With DFT-PBEsol, we obtain for a (110)-oriented slab of VFe (about 10 Å thick, with Co for the outermost V) (remark: doubtful) a work function of 4.79 eV.
Calculations on the (110) surface of Heusler ZrCo₂Sn in Fm-3m (8.8 Å film) with DFT-PBEsol yield a work function of 4.04 eV.
Calculations on a two-dimensional structure of NbSe₂ with DFT (r2SCAN) yield a work function of 5.72 eV.
Calculations on a (110)-oriented slab of LaSe (about 8 Å thick, with Pb for the outermost La) with WC yield a work function of 3.68 eV.
Calculations on the (010) surface of Ti₂PtNiSi₂ in P2₁/m (5.6 Å film) with DFT-PBE yield a work function of 4.50 eV.
Calculations on the (010) surface of Nb₂AsP in Pc (9.6 Å film) with WC yield a work function of 3.83 eV.
Calculations on the (11-20) surface of NiPd in R-3m (3.9 Å film) with DFT-PBE yield a work function of 4.43 eV.
With WC, we obtain for the (110) surface of rock-salt SnSe (6.3 Å film) a work function of 4.12 eV. In the lab, SnSe (Pnma) shows a work function of 3.9 eV.
With DFT-PBEsol, we obtain for the (100) surface of MnP-type NiSi in Pnma (10.3 Å film) a work function of 4.71 eV. Experiment gives NiSi (Pnma) a work function of 4.82 eV.
Calculations on the (11-20) surface of alpha-CTa₂ in P-3m1 (4.6 Å film) with DFT-PBEsol yield a work function of 3.73 eV.
With DFT (r2SCAN), we obtain for the (11-20) surface of BaPtZnGa in R3m (8.8 Å film) a work function of 2.92 eV.
With DFT (LDA), we obtain for the (100) surface of RuB₂ in Pmmn (4.3 Å film) a work function of 5.25 eV.